DFT results

With DD-r²SCAN + one-dimensional multiphonon theory with HSE06 coupling, we obtain for a N atom occupying an O lattice site in hafnium dioxide (HfO2) (space group Pca21) (on the O site with 3 Hf neighbours at a mean 2.10 Å, net spin 0 μB at charge +3 and 1 μB at charge +2) (remark: it has rearranged away from the named sites; a lower electronic state was found; the carrier changes its orbital on the way; one vibration describes it poorly; such values missed their lab check badly, and real capture can be far faster) a direct multiphonon capture cross-section at 300 K (hole capture at charge +2) of 6.2e-20 cm². Calculations on a Cr atom occupying a Ti lattice site in rutile (titanium(IV) oxide) (net spin 1 μB at charge +1 and 2 μB at charge 0) with DD-r²SCAN + one-dimensional multiphonon theory with HSE06 coupling (remark: a lower electronic state was found; depends on the cell's size; other routes probably dominate; such values missed their lab check badly, and real capture can be far faster) yield a direct multiphonon capture cross-section at 300 K (electron capture at charge +1) of 5.3e-24 cm². Calculations on a Bi substitutional complexed with an Au substitutional in diamond cubic elemental silicon (net spin 0 μB at charge 0 and 1 μB at charge -1) with HISS + one-dimensional multiphonon theory with HSE06 coupling (remark: the spin is unsure; other routes probably dominate; such values missed their lab check badly, and real capture can be far faster) yield a direct multiphonon capture cross-section at 300 K (electron capture at charge 0) of 4.9e-21 cm². With HSE06 + one-dimensional multiphonon theory, we obtain for a F interstitial complexed with an Al atom occupying a Si lattice site in 4H-carborundum (space group P63mc) (on the hexagonal site of Si, net spin 1 μB at charge -1 and 0 μB at charge -2) (remark: one charge is never the lowest (negative U); the pair isn't bound at some charges; such values missed their lab check badly, and real capture can be far faster) a direct multiphonon capture cross-section at 300 K (electron capture at charge -1) of 1.6e-19 cm², a direct multiphonon capture cross-section at 150 K (electron capture at charge -1) of 1.2e-20 cm², a direct multiphonon capture cross-section at 450 K (electron capture at charge -1) of 7.4e-19 cm², a direct multiphonon capture coefficient at 300 K (electron capture at charge -1) of 3.1e-12 cm³/s and an activation energy of the capture cross-section near 300 K (electron capture at charge -1) of 0.10 eV. Calculations on Be on Al's site in α-Al2O3 (space group R-3c) (net spin 2 μB at charge +1 and 1 μB at charge 0) with HISS + one-dimensional multiphonon theory with HSE06 coupling (remark: such values missed their lab check badly, and real capture can be far faster) yield a direct multiphonon capture cross-section at 300 K (hole capture at charge 0) of 4.5e-15 cm².